{"compound": "BaLaCuTe3", "space_group": "#62", "method": "a search for surface states (r2SCAN+rVV10)", "remark": "may differ on a face or cut of like energy", "calculated extent of unoccupied surface states into the band gap [eV]": 0.00, "calculated extension of filled surface states into the gap from the valence band edge [eV]": 0.37, "calculated portion of the bandgap spanned by surface states [eV]": 0.37}
{"compound": "rhombohedral Al4C3", "method": "a search for surface states (r2SCAN)", "calculated extent of unoccupied surface states into the band gap [eV]": 0.07, "calculated extension of filled surface states into the gap from the valence band edge [eV]": 0.02, "calculated portion of the bandgap spanned by surface states [eV]": 0.09}